Calculated properties

crystal & case & theory & remark & decadic logarithm of the ZPVE-corrected rate constant of the reverse reaction in s⁻¹ at 125 °C & decadic logarithm of the ZPVE-corrected rate constant of the reverse reaction in s⁻¹ at 400 °C \\
\hline
unsaturated bond on a C atom bonded to three Si atoms, close to the interface of SiO₂ on the polar faces of 4H-SiC, model 4 & 0.8 Å into the 4H-SiC from interface 2, the C face, (000-1), of 4H-SiC against SiO2, total charge 0, reaction: C• + H2 → C-H + H & r2SCAN+rVV10 + transition-state theory with a kT/h prefactor & one path at one site in one model; the products have a lower arrangement; the same calculation in HSE06 missed its lab check & 8.2 & 10.4 \\
Si_3≡Si• near SiO₂ on Si₀.₇₅Ge₀.₂₅(001) strained to the Si lattice & 0.8 Å into the Si0.75Ge0.25 from interface 2, total charge +1, reaction: Si-H → bare Si + H in a nearby bond & HSE06 + transition-state theory with a kT/h prefactor & one path at one site in one model; the products have a lower arrangement; this method missed its lab check & 5.5 & 8.8 \\
a Si dangling bond (backed by three Si) near the interface of SiO2 on Si(001) & 0.7 Å into the Si from interface 2, total charge +1, reaction: Si-H + H in a bond of the channel → bare Si + H2 & HSE06 + transition-state theory with a kT/h prefactor & one path at one site in one model; an end point may not be fully relaxed; this method missed its lab check & 8.8 & 10.7 \\
oxygen atom at a regular site near the amorphous HfO₂/amorphous In₂O₃ interface & 4.2 Å into the amorphous In2O3 from interface 2, total charge +1, reaction: O-H → H on another O, sought towards the channel's middle & HSE06 + transition-state theory with a kT/h prefactor & one path at one site in one model; an end point may not be fully relaxed; may include a change elsewhere in the stack; not checked against measurements & 8.3 & 10.4 \\
dangling bond on a Si atom back-bonded to two Si atoms and one O atom near the HfO₂/SiO₂/Si(001) interface (model 2) & 0.5 Å into the Si from interface 1, the upper (001) face of Si against SiO2, total charge +1, reaction: Si-H + H on an anion → bare Si + H2 & r2SCAN + transition-state theory with a kT/h prefactor & one path at one site in one model; the same calculation in HSE06 missed its lab check & 2.9 & 7.2 \\
a Ge dangling bond (backed by two Si and one Ge) near the interface of SiO2 on relaxed Si0.25Ge0.75(001) & 0.9 Å into the Si0.25Ge0.75 from interface 1, total charge 0, reaction: Ge-H → bare Ge + H in a nearby bond & HSE06 + transition-state theory with a kT/h prefactor & one path at one site in one model; the products have a lower arrangement; this method missed its lab check & 8.8 & 10.7 \\
Si₄O₅N₂ on (001) silicon & Si dangling bond (backed by three Si, a centre of the Pb family) near the interface, 0.9 Å into the Si from interface 1, total charge 0, reaction: Si• + H2 → Si-H + H & HISS + transition-state theory with a kT/h prefactor & one path at one site in one model; the released atom ends up bonded, not free; the same calculation in HSE06 missed its lab check & 9.0 & 10.8 \\
an O vacancy near the interface of amorphous SiO2 on amorphous InGaZnO4 & 3.1 Å into the amorphous InGaZnO4 from interface 2, total charge 0, reaction: the O vacancy + H2 → 2 H on its cations & r2SCAN + transition-state theory with a kT/h prefactor & one path at one site in one model; an end point may not be fully relaxed; more than one step, with one saddle converged; the path dips below its end; not checked against measurements & -0.4 & 5.3 \\